Computed values

[diffusion Monte Carlo on cohesion (with LDA's fixed nodes, against r2SCAN)] Ba3(PO4)2 in R-3m: correction by diffusion Monte Carlo to the cohesive energy = -0.09 eV per atom
[diffusion Monte Carlo on cohesion (with LDA's fixed nodes, against r2SCAN)] Li4Ca(BO3)2 in Pnnm: correction by diffusion Monte Carlo to the cohesive energy = -0.01 eV per atom
[diffusion Monte Carlo on cohesion (with LDA's fixed nodes, against r2SCAN+rVV10)] Mg4Te3Se in P-4m2: correction by diffusion Monte Carlo to the cohesive energy = -0.11 eV per atom
[diffusion Monte Carlo on cohesion (with LDA's fixed nodes, against r2SCAN+rVV10)] Mg5TeSe4 in I-4m2: correction by diffusion Monte Carlo to the cohesive energy = -0.14 eV per atom
[diffusion Monte Carlo on cohesion (with LDA's fixed nodes, against r2SCAN)] A-type Y2O3 in P-3m1: correction by diffusion Monte Carlo to the cohesive energy = 0.04 eV per atom
[diffusion Monte Carlo on cohesion (with LDA's fixed nodes, against r2SCAN)] LiSb3O4Cl2 in Amm2: correction by diffusion Monte Carlo to the cohesive energy = 0.00 eV per atom
[diffusion Monte Carlo on cohesion (with LDA's fixed nodes, against r2SCAN)] C6H5N3 in P21/m: correction by diffusion Monte Carlo to the cohesive energy = 0.02 eV per atom
[diffusion Monte Carlo on cohesion (with LDA's fixed nodes, against r2SCAN+rVV10)] rock-salt CaO in Fm-3m: correction by diffusion Monte Carlo to the cohesive energy = -0.29 eV per atom
[diffusion Monte Carlo on cohesion (with LDA's fixed nodes, against r2SCAN+rVV10)] Ba2HOI in P3m1: correction by diffusion Monte Carlo to the cohesive energy = -0.17 eV per atom
[diffusion Monte Carlo on cohesion (with LDA's fixed nodes, against r2SCAN+rVV10)] Sr2TeF2 in I4/mmm: correction by diffusion Monte Carlo to the cohesive energy = -0.15 eV per atom
[diffusion Monte Carlo on cohesion (with LDA's fixed nodes, against r2SCAN)] Na2BeCl4 in Pnma: correction by diffusion Monte Carlo to the cohesive energy = 0.01 eV per atom
[diffusion Monte Carlo on cohesion (with LDA's fixed nodes, against r2SCAN)] Na2MgBr4 in Cmmm: correction by diffusion Monte Carlo to the cohesive energy = 0.05 eV per atom